Simulation summary

r²SCAN run on YCu₄Al₂ (I4/mmm, #139) finished: formation energy = -0.37 eV atom⁻¹